LaYCr2O6 (No. 146), +2% strain along the [0001] axis, no transverse cell relaxation | PBE | net spin moment: 0.00 μB per atom
Fe5Co3B4 (No. 8), (010) in-plane biaxial strain of -2.4%, no out-of-plane cell relaxation | LDA (remark: doubtful) | net spin moment: 0.71 μB per atom
ReMn2Cu3Al6 (No. 12), +4.5% strain along the [001] axis, no transverse cell relaxation | PBE | net spin moment: 0.46 μB per atom
Mn2NiGaN (No. 123) | vdW-DF-cx | net spin moment: 0.63 μB per atom
Ge2V2Te5 (No. 164), P-3m1 configuration, 0% heteroatomic pairs | PBEsol | net spin moment: 0.56 μB per atom
Mn3Co2NiPb6 (Cmmm) | r2SCAN | net spin moment: 1.24 μB per atom
Ti4Ru5Ni (P4/mmm) | r2SCAN | net spin moment: 0.20 μB per atom
rock-salt CrN (Fm-3m) | SCAN (remark: not the ground state) | net spin moment: 1.47 μB per atom
TiVO4 (No. 113), +3% strain along the [110] axis, no transverse cell relaxation | PBEsol | net spin moment: 0.17 μB per atom
Sm2TiAlO6 (No. 123), external pressure of 3 GPa | PBE | net spin moment: 1.10 μB per atom
Li2MnVF7 (Imma) | r2SCAN | net spin moment: 0.27 μB per atom
ilmenite-type MnGeO3 (R-3) | rev-vdW-DF2+U | net spin moment: 0.00 μB per atom